Simulation summary

Calculations on PtIn3 in Pnma with r²SCAN yield a plasma frequency of 4.97 eV, a root-mean-square Fermi velocity of 8.36 ×10⁵ m/s, a resistivity–mean free path product (ρλ) of 17.7 ×10⁻¹⁶ Ω m², a lowest free-carrier plasma energy of 4.42 eV, a largest intraband plasma frequency of 5.31 eV and a product of bulk resistivity and mean free path (ρ_0λ) along the optimal axis of 15.7 ×10⁻¹⁶ Ω m². With GW (G₀W₀@r²SCAN), we obtain for KH4F5 in I41/a, tetragonal a calculated band gap of 13.31 eV.